TiTaMoAl [P4mm], (110) surface, 6.9 Å film by r²SCAN -> D(E) averaged from about 0.2 eV below to about 0.2 eV above E_F 0.888 states/eV per atom
Co2PdNi2 [R-3m], (10-11) surface, 6.6 Å film by r²SCAN -> nearest-neighbor distance averaged over all atoms 2.413 Å, distance between the top and bottom atomic planes of the slab 5.677 Å, min. internuclear distance 2.362 Å
Sc8InS4 [I4/m, no. 87], (101) surface, 6.9 Å film by GGA-PBEsol -> D(E) averaged from about 0.2 eV below to about 0.2 eV above E_F 0.880 states/eV per atom
TiNi3Si4 [Pm, no. 6], neutral Ti self-interstitial, 32-atom cell by HSE (remark: doubtful: a label or description may not fit the structure that was computed) -> D(E) averaged from about 0.4 eV below to about 0.4 eV above E_F 0.334 states/eV per atom